Computed values

Q: What does r2SCAN with HSE06 band edges give for a H interstitial (H_i) in Al2 O7 Sb2 Sr1 [#155] (at the chemical potential limit most favorable to the defect) (remark: further charges may be stable)?
A: The formation energy with Fermi level at valence band top (charge +1) is -1.33 eV, the formation energy with Fermi level at valence band top (charge 0) is 1.83 eV and the formation energy with Fermi level at valence band top (charge -1) is 4.92 eV.

Q: What does DFT (r2SCAN) give for the (111) face of C1 Rh3 Y1 [#221] (top layer half a plane of C, then YRh3)?
A: The work function is 4.45 eV.

Task: estimate the r2SCAN+rVV10 with HSE06 band edges result for Te-site N (N_Te) in silver aluminum telluride (AgAlTe2) [#122].
Answer: transition level above valence band (0/-1) 0.07 eV and transition level below conduction band (0/-1) 2.05 eV

Q: What does DFT (r2SCAN) give for the (111) face of tantalum dihydride (TaH2) [#225] (top layer H, then Ta)?
A: The surface energy is 1.06 J/m².

Task: estimate the DFT (r2SCAN) result for the (100) face of Ni3 Sn4 [#12] (top layer half a plane of Sn, then Ni).
Answer: work function 4.43 eV

Task: estimate the DFT (r2SCAN) result for the (111) face of B1 Hf3 In1 [#221] (top layer B, then Hf3In and, on the other side, top layer Hf3In, then B).
Answer: mean surface energy 2.36 J/m² and mean tensile surface stress averaged over directions 2.1 N/m

Task: estimate the DFT (r2SCAN) result for the (011) face of C3 Ta2 Zr1 [#71] (top layer half a plane of Zr, then C).
Answer: tensile surface stress averaged over directions 1.9 N/m

Task: estimate the r2SCAN+rVV10 result for the (111) surface of Cu2HgSiTe2Se2 [Fmm2] (ending in half a plane of Hg over Te, from the bulk band edges).
Answer: ionization potential 4.53 eV

Q: What does r2SCAN with HSE06 band edges give for an O vacancy defect (v_O) in O12 Tm6 U1 [#148] (on the 18f position with (x, y, z) = (0.03, 0.22, 0.4)) (remark: further charges may be stable)?
A: The zero phonon line (hole capture at charge +1) is 2.25 eV, the relaxation energy (hole capture at charge +1) is 0.73 eV, the mean phonon energy (hole capture at charge +1) is 77 meV, the lower bound on the Huang Rhys factor (hole capture at charge +1) is 9.5, the classical barrier to nonradiative capture (hole capture at charge +1) is 0.80 eV and the emission peak if radiative (hole capture at charge +1) is 1.52 eV.

Task: estimate the r2SCAN+rVV10 result for barium hydrogen sulfide (Ba(SH)2) [#164].
Answer: layer thickness between outermost nuclei 5.46 Å, layer strain when freed 0.3 %, layer spacing in the crystal 5.80 Å and shortest contact between layers 2.87 Å

Task: estimate the hybrid DFT (HSE06) result for the N–vacancy complex (N_O–v_Zn) in IGZO (InGaZnO4) [#10] (ordered alloy phase) (remark: N_O–v_Zn(+2) can rearrange into a lower defect; the host may rearrange around N_O–v_Zn(+2); N_O–v_Zn can rearrange into a lower defect; N_O(+4) may not be converged).
Answer: binding energy (positive if they attract) (N_O(+4) + v_Zn(-2) → N_O–v_Zn(+2)) 4.58 eV

Task: estimate the r2SCAN with HSE06 band edges result for Be-site Al (Al_Be) in Be1 Cd1 S2 [#33] (at the chemical potential limit most favorable to the defect) (remark: further charges may be stable).
Answer: formation energy with Fermi level at valence band top (charge +1) -2.09 eV and formation energy with Fermi level at valence band top (charge -1) 4.95 eV

Q: What does DFT (r2SCAN) give for the (013) face of Ag2 O2 Pd1 [#71] (top layer O, then Ag, from the bulk band edges)?
A: The ionization potential is 5.53 eV.

Q: What does DFT (r2SCAN) give for the (001) face of Ge2 Ir2 La1 [#129] (top layer La, then Ir and, on the other side, top layer Ge, then 2 Ir)?
A: The mean surface energy is 1.44 J/m² and the mean tensile surface stress averaged over directions is 1.2 N/m.

Q: What does r2SCAN with HSE06 band edges give for C-site Ga (Ga_C) in C1 N4 Si2 [#41] (remark: further charges may be stable)?
A: The unpaired electrons (charge 0) is 1 and the unpaired electrons (charge -1) is 0.00.

Q: What does r2SCAN+rVV10 give for F2 O4 P1 Pa1 [#59]?
A: The formation energy is -3.27 eV per atom.

Q: What does r2SCAN+rVV10 give for Au1 Bi1 Cu1 [#164]?
A: The nearest neighbours (Cu–Cu) is 2.38 Å, the nearest neighbours (Cu–Au) is 2.68 Å and the nearest neighbours (Au–Bi) is 2.84 Å.

Task: estimate the r2SCAN+rVV10 result for a random mixed crystal of Sb1.792Bi0.208S3 [#62].
Answer: formation energy -0.33 eV per atom

Task: estimate the hybrid DFT (HSE06) result for the (0001) face of C18H6Ca3O12 [#148] (top layer Ca, then 3 O, from the bulk band edges).
Answer: ionization potential 8.36 eV

Q: What does hybrid DFT (HSE06) give for the C–Ge complex (C_O–Ge_Ga) in monoclinic gallium(III) oxide (remark: the host may rearrange around C_O–Ge_Ga(+7); C_O–Ge_Ga(+7) may not be converged)?
A: The metastable transition level above valence band (+7/+6) is 1.26 eV and the metastable transition level below conduction band (+7/+6) is 2.92 eV.

Q: What does r2SCAN+rVV10 with HSE06 band edges give for Cl on S's site in 1T-ZrS2 [P-3m1] (in the growth that favours it most) (remark: further charges may be stable)?
A: The formation energy with Fermi level in mid gap is -0.40 eV.

Q: What does r2SCAN with HSE06 band edges give for Sr-site Li (Li_Sr) in Ba1 O2 Sr1 [#166]?
A: The transition level above valence band (0/-1) is 0.81 eV and the transition level below conduction band (0/-1) is 3.19 eV.

Task: estimate the r2SCAN+rVV10 with HSE06 band edges result for Se-site As (As_Se) in Ge1 P1 Rb3 Se7 [#2] (2i site, fractional coordinates 0.04, 0.93, 0.69, growth regime where this defect forms most readily).
Answer: formation energy with Fermi level at valence band top (charge +1) 0.43 eV, formation energy with Fermi level at valence band top (charge 0) 1.05 eV and formation energy with Fermi level at valence band top (charge -1) 2.27 eV

Task: estimate the r2SCAN with HSE06 band edges result for Cu-site Mg (Mg_Cu) in Cu2 Ge1 Hg1 S2 Se2 [#5].
Answer: transition level above valence band (+1/0) 0.75 eV and transition level below conduction band (+1/0) 0.01 eV

Task: estimate the DFT (r2SCAN) result for the (101) face of Cu2 Fe1 Ge1 Se4 [#121] (top layer half a plane of Ge, then Se).
Answer: outer atoms move out from slab middle (Ge) -0.86 Å

Q: What does r2SCAN+rVV10 with HSE06 band edges give for F on Te's site in CdZn3Te4 [P-43m]?
A: The zero phonon line (electron capture at charge 0) is 1.24 eV, the relaxation energy (electron capture at charge 0) is 0.64 eV, the mean phonon energy (electron capture at charge 0) is 17 meV, the lower bound on the Huang Rhys factor (electron capture at charge 0) is 38.2, the classical barrier to nonradiative capture (electron capture at charge 0) is 0.14 eV and the emission peak if radiative (electron capture at charge 0) is 0.60 eV.

Task: estimate the hybrid DFT (HSE06) result for the (110) face of La3 Mo1 O7 [#63] (top layer half a plane of O, then 2 O and La, from the bulk band edges).
Answer: ionization potential 4.61 eV

Q: What does DFT (r2SCAN) give for the (0001) surface of Ba3Y4O9 [R32] (ending in Y over 3 O)?
A: The empty surface states below conduction bottom is 2.34 eV and the tensile surface stress averaged over directions is -2.2 N/m.

Q: What does DFT (r2SCAN) give for Ga migration by the interstitial mechanism in Cu2O [Pn-3m] (cuprite, charge +1)?
A: The migration barrier (in all three dimensions) is 0.58 eV.

Task: estimate the hybrid DFT (HSE06) result for the (001) face of clinosafflorite (cobalt diarsenide) (top layer As, then As and Co, from the bulk band edges).
Answer: ionization potential 5.12 eV

Task: estimate the r2SCAN with HSE06 band edges result for Ti-site Nb (Nb_Ti) in pre-perovskite PTO [#87].
Answer: zero phonon line (hole capture at charge 0) 3.18 eV, relaxation energy (hole capture at charge 0) 0.47 eV, mean phonon energy (hole capture at charge 0) 88 meV, lower bound on the Huang Rhys factor (hole capture at charge 0) 5.3, classical barrier to nonradiative capture (hole capture at charge 0) 3.93 eV and emission peak if radiative (hole capture at charge 0) 2.71 eV

Task: estimate the r2SCAN+rVV10 with HSE06 band edges result for an I vacancy defect (v_I) in rubidium triiodide (RbI3) [#62] (equilibrated with the material's decomposition phases, lattice site 4c (0.34, 0.25, 0.35)) (remark: From another starting structure this defect rearranged the whole cell, so a lower form exists, its energies are upper limits, and its levels may be wrong).
Answer: formation energy with Fermi level at valence band top (charge +1) -0.13 eV, formation energy with Fermi level at valence band top (charge 0) 0.86 eV and formation energy with Fermi level at valence band top (charge -1) 2.13 eV